Q: What does optB88-vdW give for the (100) surface of intermetallic La3IrPt (C2/m) (14.2-Å-thick slab)?
A: The work function is 1.90 eV.

Q: What does r2SCAN give for the (100) surface of AgGa2AsSe2 (I-4m2) (8.0 Å film)?
A: The electron affinity is 4.54 eV.

Q: What does r2SCAN give for the point defect W_Ta in intermetallic Ta2CoAl3 (R-3m) (1 in every 8 substituted)?
A: The substitution energy is 0.42 eV.

Task: estimate the r2SCAN result for the point defect v_Pb^{0} (site 2 of 4) in Pb4 Se4 Sn1 Te1 (Cm) (30-atom simulation cell).
Answer: mean outward shift of the defect site's first shell of neighbours 0.100 Å and largest shift of a host atom 0.264 Å

Q: What does mBEEF give for ordered Y3In0.75Al0.25 (P4/mmm)?
A: The density of states within about 0.4 eV of the Fermi level is 1.208 states/eV per atom.

Task: estimate the HSE06 result for the (10-10) surface of magnesium zirconium selenide MgZrSe2 (P6_3/mmc) (9.6-Å-thick slab).
Answer: work function 3.77 eV

Task: estimate the optB88-vdW result for the point defect Al_Sn in copper zinc tin sulphide (Cu2ZnSnS4) (P-42c) (1 in every 4 substituted) (remark: doubtful).
Answer: calculated widest gap near the Fermi level 0.437 eV

Task: estimate the r2SCAN result for intermetallic CrCu8 (I4/mmm).
Answer: volume 11.9 Å³ per atom

Q: What does r2SCAN give for intermetallic Ba5Au2Ga (I4/mcm)?
A: The density of states within about 0.4 eV of the Fermi level is 1.002 states/eV per atom.

Task: estimate the WC result for the (11-20) surface of Mg1 Pb2 S2 Se1 (P3m1) (8.1-Å-thick slab).
Answer: electron affinity 3.24 eV

Q: What does LDA give for the point defect v_S^{0} (next to 2 Cd and 3 Pb) in lead cadmium sulfide Pb3CdS4 (Imm2) (24-atom supercell, referenced to the pure elements)?
A: The defect formation energy is 2.35 eV.

Task: estimate the PET-MAD-S 1.6 (machine-learned potential) result for As1 Cs1 K1 Mg2 Sb1 (Imm2).
Answer: shear modulus (Hill average) 14.40 GPa, Young's modulus (Hill average) 34.73 GPa, highest zone-centre vibration of the computed cell 300.7 cm⁻¹, energy of mixing from CsKMg2Sb2 and CsKMg2As2 in the P4mm structure 9.065 meV/atom, Poisson's ratio (Hill average) 0.206 and longitudinal speed of sound in a polycrystal 3.294 km/s

Q: What does PBEsol give for Sc3Ga (Pm-3m)?
A: The volume is 20.2 Å³ per atom.

Task: estimate the r2SCAN result for intermetallic Ru2CoNi2Al5 (P4mm).
Answer: energy of formation -0.69 eV per atom

Q: What does PBEsol give for a (110) thin film of magnesium gold antimonide MgAuSb (≈11-Å-thick layer, indices in the ordered crystal's lattice basis)?
A: The work function is 4.23 eV.

Task: estimate the HSE06 result for the (100) surface of Fr1 Ga1 S1 Se1 (P-1) (11.1-Å-thick slab).
Answer: surface energy 0.32 J/m²